Relaxed structures from a DFT study of Ga at the (10-12)[1-210] symmetric tilt grain boundary in hcp Ru

They can include metastable forms and reference structures, such as a clean host or a free molecule. Learned potentials proposed many of the starting structures, and made any amorphous part.

A slab (1 Ga and 127 Ru atoms), relaxed in r2SCAN with the first 24 atoms held:
128
Lattice="5.4082 6.3328 0 -5.4082 6.3328 0 0 0 37.48" pbc="T T F"
Ru -1.355 2.979 18.369
Ru 1.349 2.979 18.369
Ru -1.355 9.312 18.369
Ru 1.349 9.312 18.369
Ru -4.059 5.704 19.002
Ru -1.355 5.704 19.002
Ru 1.349 5.704 19.002
Ru 4.053 5.704 19.002
Ru -0.003 1.263 20.306
Ru -2.707 3.853 20.322
Ru -0.003 3.853 20.322
Ru 2.701 3.853 20.322
Ru -2.707 7.596 20.306
Ru -0.003 7.596 20.306
Ru 2.701 7.596 20.306
Ru -0.003 10.186 20.322
Ru -4.059 5.711 21.623
Ru -1.355 5.711 21.623
Ru 1.349 5.712 21.623
Ru 4.053 5.711 21.623
Ru -1.355 2.977 22.276
Ru 1.349 2.977 22.276
Ru -1.355 9.31 22.276
Ru 1.349 9.31 22.276
Ru -4.058 6.782 6.492
Ru -1.354 6.782 6.492
Ru 1.35 6.782 6.492
Ru 4.054 6.782 6.492
Ru 0 2.436 7.447
Ru -2.704 8.769 7.447
Ru 0 8.769 7.447
Ru 2.704 8.769 7.447
Ru -2.705 5.083 7.915
Ru -0.001 5.083 7.915
Ru 2.703 5.083 7.915
Ru -0.001 11.415 7.915
Ru -4.058 7.069 8.951
Ru -1.353 7.069 8.951
Ru 1.351 7.069 8.951
Ru 4.055 7.069 8.951
Ru -1.353 3.332 9.516
Ru 1.351 3.332 9.516
Ru -1.353 9.665 9.516
Ru 1.351 9.665 9.516
Ru -2.705 5.327 10.546
Ru -0.001 5.327 10.546
Ru 2.703 5.327 10.546
Ru -0.001 11.66 10.546
Ru -0.001 1.596 11.075
Ru -2.705 7.929 11.076
Ru -0.001 7.928 11.075
Ru 2.703 7.929 11.075
Ru -1.354 3.613 12.141
Ru 1.35 3.613 12.141
Ru -1.354 9.946 12.141
Ru 1.35 9.946 12.141
Ru -4.058 6.195 12.646
Ru -1.354 6.195 12.646
Ru 1.35 6.195 12.646
Ru 4.054 6.195 12.646
Ru -0.002 1.872 13.7
Ru -2.706 8.204 13.701
Ru -0.002 8.204 13.701
Ru 2.702 8.204 13.7
Ru -2.706 4.467 14.235
Ru -0.002 4.467 14.235
Ru 2.702 4.467 14.235
Ru -0.002 10.799 14.235
Ru -4.059 6.482 15.286
Ru -1.355 6.482 15.286
Ru 1.349 6.482 15.286
Ru 4.053 6.482 15.286
Ru -1.355 2.739 15.787
Ru 1.35 2.739 15.787
Ru -1.355 9.072 15.787
Ru 1.349 9.071 15.787
Ru -2.706 4.729 16.863
Ru -0.002 4.729 16.863
Ru 2.702 4.73 16.863
Ru -0.002 11.063 16.863
Ru -0.003 0.981 17.398
Ru -2.707 7.313 17.398
Ru -0.003 7.313 17.398
Ru 2.701 7.314 17.398
Ru -0.004 0.982 23.228
Ru -2.707 7.314 23.237
Ru -0.004 7.314 23.236
Ru 2.702 7.315 23.229
Ru -2.705 4.736 23.763
Ru -0.003 4.736 23.763
Ru 2.701 4.733 23.76
Ru -0.001 11.067 23.76
Ru -1.355 2.741 24.863
Ru 1.347 2.745 24.859
Ru -1.354 9.075 24.86
Ru 1.351 9.078 24.859
Ru -4.059 6.485 25.34
Ru -1.354 6.486 25.333
Ru 1.35 6.485 25.339
Ru 4.054 6.497 25.341
Ru -2.712 4.467 26.394
Ru 0.002 4.467 26.394
Ru 2.697 4.475 26.382
Ru 0.001 10.808 26.382
Ru -0.003 1.859 26.944
Ru -2.704 8.203 26.949
Ru -0.003 8.203 26.95
Ru 2.704 8.192 26.944
Ru -4.042 6.218 27.979
Ru -1.355 6.211 27.969
Ru 1.335 6.217 27.979
Ru 4.054 6.196 27.98
Ru -1.355 3.6 28.522
Ru 1.358 3.619 28.523
Ru -1.355 9.987 28.472
Ru 1.34 9.951 28.523
Ru -2.709 7.92 29.549
Ru -0.001 7.919 29.549
Ru 0.004 1.628 29.585
Ru 2.694 7.96 29.585
Ru -2.698 5.296 30.036
Ru -0.008 5.296 30.034
Ru 2.679 5.357 30.01
Ru 0.023 11.69 30.011
Ru -1.354 3.325 30.978
Ru 1.342 3.325 30.996
Ru 1.359 9.659 30.996
Ga -1.353 9.642 31.09

A slab (1 Ga and 127 Ru atoms), relaxed in r2SCAN with the first 24 atoms held:
128
Lattice="5.4082 6.3328 0 -5.4082 6.3328 0 0 0 37.48" pbc="T T F"
Ru -1.355 2.979 18.369
Ru 1.349 2.979 18.369
Ru -1.355 9.312 18.369
Ru 1.349 9.312 18.369
Ru -4.059 5.704 19.002
Ru -1.355 5.704 19.002
Ru 1.349 5.704 19.002
Ru 4.053 5.704 19.002
Ru -0.003 1.263 20.306
Ru -2.707 3.853 20.322
Ru -0.003 3.853 20.322
Ru 2.701 3.853 20.322
Ru -2.707 7.596 20.306
Ru -0.003 7.596 20.306
Ru 2.701 7.596 20.306
Ru -0.003 10.186 20.322
Ru -4.059 5.711 21.623
Ru -1.355 5.711 21.623
Ru 1.349 5.712 21.623
Ru 4.053 5.711 21.623
Ru -1.355 2.977 22.276
Ru 1.349 2.977 22.276
Ru -1.355 9.31 22.276
Ru 1.349 9.31 22.276
Ru -4.072 6.777 6.497
Ru -1.325 6.776 6.497
Ru 1.338 6.795 6.481
Ru 4.082 6.794 6.481
Ga -2.7 8.847 7.285
Ru -0.025 2.455 7.444
Ru 0.031 8.787 7.445
Ru 2.708 8.763 7.456
Ru -2.7 5.079 7.937
Ru -0.013 5.086 7.9
Ru 2.708 5.109 7.934
Ru 0.022 11.42 7.899
Ru 1.341 7.075 8.946
Ru 4.073 7.074 8.945
Ru -4.058 7.045 8.986
Ru -1.344 7.044 8.986
Ru -1.357 3.338 9.523
Ru 1.376 3.331 9.52
Ru -1.37 9.664 9.521
Ru 1.364 9.67 9.523
Ru -0.002 5.34 10.539
Ru 2.706 5.319 10.533
Ru 0.007 11.673 10.538
Ru -2.702 5.334 10.553
Ru 0.001 1.596 11.076
Ru -2.702 7.93 11.071
Ru 0.002 7.928 11.076
Ru 2.706 7.928 11.078
Ru -1.348 3.613 12.147
Ru 1.349 3.614 12.134
Ru -1.346 9.947 12.134
Ru 1.349 9.945 12.147
Ru 1.353 6.195 12.643
Ru 4.058 6.195 12.643
Ru -4.057 6.195 12.654
Ru -1.348 6.196 12.653
Ru -0.001 1.875 13.702
Ru -2.704 8.201 13.695
Ru 0.001 8.208 13.701
Ru 2.704 8.203 13.696
Ru -2.704 4.47 14.239
Ru 0.002 4.468 14.238
Ru 2.704 4.461 14.224
Ru -0.002 10.801 14.237
Ru -4.057 6.484 15.286
Ru -1.353 6.483 15.286
Ru 1.353 6.484 15.288
Ru 4.054 6.484 15.288
Ru -1.353 2.74 15.789
Ru 1.351 2.739 15.786
Ru -1.353 9.072 15.786
Ru 1.351 9.072 15.789
Ru -2.705 4.727 16.862
Ru 0 4.73 16.863
Ru 2.703 4.73 16.86
Ru -0.002 11.063 16.863
Ru -0.002 0.98 17.397
Ru -2.706 7.313 17.398
Ru -0.002 7.313 17.397
Ru 2.702 7.312 17.396
Ru -0.003 0.98 23.232
Ru -2.707 7.313 23.231
Ru -0.003 7.313 23.232
Ru 2.701 7.313 23.231
Ru -2.706 4.731 23.766
Ru -0.002 4.731 23.766
Ru 2.702 4.73 23.766
Ru -0.002 11.063 23.766
Ru -1.354 2.743 24.86
Ru 1.35 2.743 24.86
Ru -1.354 9.075 24.86
Ru 1.35 9.075 24.86
Ru -4.058 6.49 25.33
Ru -1.354 6.49 25.33
Ru 1.35 6.49 25.33
Ru 4.054 6.49 25.33
Ru -2.706 4.472 26.396
Ru -0.002 4.472 26.396
Ru 2.702 4.472 26.396
Ru -0.002 10.805 26.396
Ru -0.001 1.861 26.942
Ru -2.705 8.194 26.942
Ru -0.001 8.194 26.942
Ru 2.703 8.194 26.942
Ru -4.057 6.204 27.968
Ru -1.353 6.204 27.968
Ru 1.351 6.204 27.968
Ru 4.056 6.204 27.968
Ru -1.354 3.608 28.525
Ru 1.35 3.608 28.525
Ru -1.354 9.941 28.525
Ru 1.35 9.941 28.525
Ru -0.001 1.622 29.576
Ru -2.705 7.955 29.576
Ru -0.001 7.955 29.576
Ru 2.703 7.955 29.576
Ru -2.704 5.313 30.031
Ru 0 5.313 30.031
Ru 2.704 5.313 30.031
Ru 0 11.646 30.031
Ru -1.353 3.325 30.985
Ru 1.351 3.325 30.985
Ru -1.353 9.658 30.985
Ru 1.351 9.658 30.985

A slab (1 Ga and 128 Ru atoms), relaxed in r2SCAN with the first 24 atoms held:
129
Lattice="5.4082 6.3328 0 -5.4082 6.3328 0 0 0 37.48" pbc="T T F"
Ru -1.355 2.979 18.369
Ru 1.349 2.979 18.369
Ru -1.355 9.312 18.369
Ru 1.349 9.312 18.369
Ru -4.059 5.704 19.002
Ru -1.355 5.704 19.002
Ru 1.349 5.704 19.002
Ru 4.053 5.704 19.002
Ru -0.003 1.263 20.306
Ru -2.707 3.853 20.322
Ru -0.003 3.853 20.322
Ru 2.701 3.853 20.322
Ru -2.707 7.596 20.306
Ru -0.003 7.596 20.306
Ru 2.701 7.596 20.306
Ru -0.003 10.186 20.322
Ru -4.059 5.711 21.623
Ru -1.355 5.711 21.623
Ru 1.349 5.712 21.623
Ru 4.053 5.711 21.623
Ru -1.355 2.977 22.276
Ru 1.349 2.977 22.276
Ru -1.355 9.31 22.276
Ru 1.349 9.31 22.276
Ru -4.064 6.794 6.49
Ru -1.36 6.794 6.49
Ru 1.344 6.794 6.49
Ru 4.048 6.794 6.49
Ru -0.006 2.448 7.446
Ru -2.71 8.78 7.446
Ru -0.006 8.78 7.446
Ru 2.699 8.78 7.446
Ru -2.711 5.094 7.914
Ru -0.007 5.095 7.914
Ru 2.698 5.094 7.914
Ru -0.007 11.427 7.914
Ru -4.063 7.08 8.95
Ru -1.359 7.08 8.95
Ru 1.346 7.08 8.95
Ru 4.05 7.08 8.95
Ru -1.358 3.343 9.515
Ru 1.346 3.343 9.515
Ru -1.358 9.676 9.515
Ru 1.346 9.676 9.515
Ru -2.71 5.337 10.546
Ru -0.006 5.337 10.546
Ru 2.698 5.337 10.546
Ru -0.006 11.67 10.546
Ru -0.006 1.606 11.075
Ru -2.71 7.938 11.075
Ru -0.006 7.938 11.075
Ru 2.698 7.938 11.075
Ru -1.358 3.622 12.14
Ru 1.346 3.622 12.14
Ru -1.357 9.955 12.14
Ru 1.347 9.954 12.14
Ru -4.062 6.203 12.645
Ru -1.358 6.203 12.645
Ru 1.347 6.203 12.645
Ru 4.051 6.203 12.645
Ru -0.005 1.879 13.7
Ru -2.709 8.212 13.7
Ru -0.005 8.211 13.7
Ru 2.699 8.211 13.7
Ru -2.709 4.473 14.235
Ru -0.005 4.473 14.235
Ru 2.699 4.473 14.235
Ru -0.005 10.806 14.235
Ru -4.061 6.487 15.286
Ru -1.357 6.487 15.286
Ru 1.347 6.487 15.286
Ru 4.051 6.487 15.286
Ru -1.357 2.743 15.786
Ru 1.348 2.743 15.787
Ru -1.356 9.076 15.786
Ru 1.348 9.076 15.786
Ru -2.707 4.732 16.863
Ru -0.003 4.732 16.863
Ru 2.701 4.732 16.863
Ru -0.003 11.065 16.863
Ru -0.004 0.982 17.398
Ru -2.708 7.315 17.398
Ru -0.004 7.315 17.398
Ru 2.7 7.315 17.398
Ru -0.003 0.981 23.234
Ru -2.708 7.313 23.234
Ru -0.005 7.313 23.232
Ru 2.702 7.313 23.232
Ru -2.706 4.732 23.767
Ru -0.003 4.731 23.764
Ru 2.703 4.731 23.764
Ru -0.002 11.065 23.767
Ru -1.357 2.745 24.857
Ru 1.349 2.746 24.855
Ru -1.353 9.077 24.857
Ru 1.349 9.075 24.857
Ru -4.059 6.491 25.336
Ru -1.353 6.489 25.334
Ru 1.349 6.491 25.334
Ru 4.051 6.49 25.334
Ru -2.71 4.467 26.405
Ru 0.004 4.468 26.398
Ru 2.694 4.468 26.398
Ru 0 10.8 26.405
Ru -0.007 1.861 26.932
Ru -2.702 8.194 26.932
Ru 0.001 8.196 26.94
Ru 2.698 8.197 26.94
Ru -4.058 6.207 27.97
Ru -1.36 6.199 27.977
Ru 1.35 6.199 27.973
Ru 4.06 6.2 27.977
Ru -1.358 3.619 28.51
Ru 1.348 3.618 28.538
Ru 1.349 9.949 28.544
Ru -1.351 9.953 28.51
Ru -0.051 1.624 29.533
Ru -2.659 7.958 29.532
Ru 0.001 7.957 29.574
Ru 2.697 7.958 29.573
Ru 0.011 5.317 30.043
Ru 2.691 5.318 30.044
Ru -2.705 5.3 30.073
Ru -0.001 11.633 30.074
Ru -1.353 3.33 30.989
Ru 1.351 3.299 31.017
Ru 1.349 9.62 31.007
Ru -1.353 9.661 30.989
Ga -4.056 7.024 31.474
